First-principles data

SrGeN2 (space group #122)
functional: PET-OMat-S+D3(BJ) (machine-learned potential)
remark: without LO-TO splitting
top zone-centre optical mode: 753 cm^-1

Sr2Sn (space group #225)
functional: LDA
remark: without LO-TO splitting
top zone-centre optical mode: 115 cm^-1

cubic Mn2FeGa
functional: HSE06
remark: doubtful; without LO-TO splitting
top zone-centre optical mode: 215 cm^-1

Nb3B4 (space group #71), +4.5% [010]/[001] shear strain
functional: PET-OMat-S (machine-learned potential)
remark: without LO-TO splitting
top zone-centre optical mode: 740 cm^-1

Rb2TaSBr5 (space group I4mm), on the lattice of Cs2TaSBr5
functional: r2SCAN
remark: without LO-TO splitting
top zone-centre optical mode: 474 cm^-1

BaHfV2O8 (space group P-3m1)
functional: LDA
remark: without LO-TO splitting
top zone-centre optical mode: 1013 cm^-1

Mg2ZnHgS4 (space group P-42m)
functional: r2SCAN
remark: without LO-TO splitting
top zone-centre optical mode: 352 cm^-1

Sr3S2Te (space group #164)
functional: PBEsol
remark: without LO-TO splitting
top zone-centre optical mode: 243 cm^-1